## AlCo4Ga3 (P4/mmm, tetragonal)
HSE06 results
density of states within about 0.2 eV of the Fermi level: 0.252 states/eV per atom

## AlCuNi2 (Pmmm, orthorhombic)
PBEsol results
lowest optical phonon at the zone centre (negative if imaginary): 178.1 cm⁻¹

## Be2Ru (P6_3/mmc, hexagonal), neutral Be vacancy (V_Be) (site 1 of 2), 36-atom cell, Be-rich
PBEsol results
formation energy: 1.9 eV

## In3Al3P4Sb2 (P1), neutral In vacancy (next to 3 P and 1 Sb), 48-atom cell, from the pure elements
r2SCAN+D3(BJ) results
remark: doubtful
formation energy: 2.5 eV

## MoNbTi (P3m1, trigonal), (11-20) facet, 8.9 Å film
HSE03+SOC results
density of states within about 0.2 eV of the Fermi level: 0.926 states/eV per atom

## As3K2Mo3 (P-6m2, hexagonal), substitutional W impurity at the Mo site (W_Mo) (site 2 of 2), 1 in 12
r2SCAN+SOC results
remark: doubtful: it includes the strain energy of another functional's geometry
substitution energy: 0.4 eV

## HfZr5N6 (P-6m2)
HSE06 results
density of states within about 0.4 eV of the Fermi level: 0.190 states/eV per atom

## CuO2Sr (Cmcm, orthorhombic), substitutional Lu impurity at the Sr site (Lu_Sr), 1 in 8
PBEsol results
substitution energy: -1.2 eV

## V7Fe6 (R-3m), (10-11) surface, 8.0 Å film
PBEsol results
remark: doubtful
mean distance to the nearest neighbour: 2.333 Å
distance between the film's outermost nuclei: 7.321 Å
shortest distance between two atoms: 2.299 Å

## cesium uranate (I4/mmm, tetragonal), (100) facet, 10.9 Å film
HSE06 results
computed smallest direct gap: 3.093 eV

## Se (Pm-3m), (111) surface, 6.4 Å film
vdW-DF3-opt1 results
surface energy: 0.9 J/m²
lab value: Se (P3121): mean surface energy 0.291 J/m² (sessile drop)

## GeSi2Sn2 (C2/m, monoclinic), (001) facet, 11.5 Å film, hydrogen-capped
HSE06 results
computed smallest direct gap: 0.942 eV

## K2NbO6Ta (Cm, monoclinic), substitutional Ti impurity at the Nb site (Ti_Nb), 1 in 4
N12 results
remark: doubtful: it includes the strain energy of another functional's geometry
substitution energy: 1.7 eV

## HfPtSi (P21/m)
r2SCAN results
lattice constant a: 6.558 Å
lattice constant b: 3.915 Å
lattice constant c: 11.24 Å
density: 13.86 g/cm³
mean distance to the nearest neighbour: 2.548 Å
β of the conventional cell: 90.17 °

## tricalcium uranate (R-3, rhombohedral), substitutional Sc impurity at the Ca site (Sc_Ca), 1 in 12
PBEsol results
computed widest gap near the Fermi level: 2.330 eV
computed gap between filled and empty levels: 0.000 eV

## tin selenide (I4/mmm, tetragonal), (110) facet, 6.0 Å film
HSE06 results
computed band gap: 0.7 eV
lab value: bulk SnSe (Pnma): band gap 0.9 eV (indirect)

## cesium manganese chloride (Pm-3m, cubic), substitutional Fe impurity at the Mn site (Fe_Mn), 1 in 8
DD-PBE0 results
computed gap between filled and empty levels: 4.779 eV
net spin moment of the cell: 1 μB
largest spin moment on one atom: 4.530 μB

## C6NbTi5 (C2/m, monoclinic), (010) facet, 4.6 Å film
HSE06 results
work function: 4.0 eV

## Cd5S2Se2Te (Cm), (010) surface, 8.6 Å film
HSE06 results
computed smallest direct gap: 2.359 eV

## Ba2IrZn6 (P-3m1, trigonal)
HSE06 results
formation energy: -0.2 eV per atom

## Ga5Ni (I4/mcm, tetragonal)
r2SCAN results
lattice constant a: 6.261 Å
lattice constant c: 9.633 Å

## CdMgTe4Zn2 (I-4, tetragonal), substitutional vanadium impurity at the Zn site (site 1 of 2), 1 in 8
r2SCAN+rVV10 results
net spin moment of the cell: 3 μB
largest spin moment on one atom: 2.682 μB

## C4Hf3Si2W3 (P3m1, trigonal)
PBEsol results
density of states within about 0.4 eV of the Fermi level: 0.420 states/eV per atom
shear modulus (Hill average): 115.2 GPa
Young's modulus (Hill average): 297.6 GPa
elastic constant C11: 339.9 GPa
elastic constant C12: 162.7 GPa
elastic constant C13: 196.9 GPa

## ZrTa5Nb4 (P4/mmm), (110) surface, 9.3 Å film
r2SCAN+SOC results
work function: 4.6 eV

## Al5Ru (I4/mcm, tetragonal), substitutional Pd impurity at the Ru site (Pd_Ru), 1 in 8
r2SCAN results
lattice constant a: 6.402 Å
lattice constant c: 9.703 Å
mean distance from the doped site to its 10 nearest neighbours: 2.628 Å
change in volume per atom: 0.239 %

## C2TaW (P-6m2, hexagonal), (11-20) facet, 5.9 Å film
r2SCAN results
work function: 4.4 eV

## sodium bismuth titanate (P4mm, tetragonal), neutral O vacancy (V_O) (4-fold site), 30-atom cell, from the pure elements
TPSS results
remark: doubtful: it includes the strain energy of another functional's geometry
formation energy: 4.3 eV

## CdHg2Se2Te (Cmc2_1, orthorhombic)
sX-LDA results
computed band gap: 0.3 eV

## Au4In3MgSr2 (C222, orthorhombic), substitutional Li impurity at the Au site (Li_Au) (site 1 of 3), 1 in 12
HSE06 results
density of states within about 0.4 eV of the Fermi level: 0.434 states/eV per atom

## Al2Ni, (100)-oriented slab, about 8 Å thick ({100} on the underlying tetragonal axes), with Si for the outermost Al
HSE06 results
work function: 4.7 eV

## CaHfN2 (R-3m), (11-20) surface, 11.4 Å film
r2SCAN results
mean distance to the nearest neighbour: 2.208 Å
distance between the film's outermost nuclei: 10.09 Å
shortest distance between two atoms: 2.050 Å

## GaSb3Zr2 (P-4m2, tetragonal), substitutional Sn impurity at the Ga site (Sn_Ga), 1 in 4
PBEsol results
density of states within about 0.4 eV of the Fermi level: 0.361 states/eV per atom